Calculations on cubic LaAlO3 (space group Pm-3m) with HSE06@PBE yield a computed band gap of 5.17 eV. When LaAlO3 (perovskite) is measured, the band gap is 5.6 eV (d-state bandgap).
With DFT-PBE, we obtain for ordered Hf0.75Zr0.25Se2 (space group C2/m) (-1% equibiaxial strain in (100)) a computed band gap of 0.34 eV.